Task: estimate the GGA-PBEsol result for S migration by the vacancy mechanism in rock-salt TiN (Fm-3m) (path: the lowest for long-range travel, on N's site, paired with a vacancy of N) (remark: a rival form or path lies close; not checked against measurements).
Answer: Em(ΔV/V0 = -1.5%, hydrostatic strain) 3.691 eV, Em(ΔV/V0 = +1.5%, hydrostatic strain) 3.528 eV, migration energy at -2% biaxial strain in the (001) plane for the most favorable orientation 3.405 eV, migration energy at +2% biaxial strain in the (001) plane for the most favorable orientation 2.944 eV, Em under [100] uniaxial stress at -1% strain (most favourable orientation) 3.424 eV and Em under [100] uniaxial stress at +1% strain (most favourable orientation) 3.461 eV

Task: estimate the r²SCAN result for O-deficient site (V_O) with added F close to the a-HfO2/a-InGa3Zn2O8 interface (0.2 Å into the amorphous HfO2 from interface 1) (remark: one site in one model; includes a wider rearrangement of the stack; a lower structure may be missing; not checked against measurements).
Answer: energy released on binding a free F atom, with the Fermi level at the valence-band maximum of amorphous InGa3Zn2O8 2.77 eV, dissociation energy for release of a free F atom, EF at midgap of a-InGa3Zn2O8 3.62 eV and F binding energy with EF at the conduction band edge of a-InGa3Zn2O8 (free-atom reference, positive = bound) 4.48 eV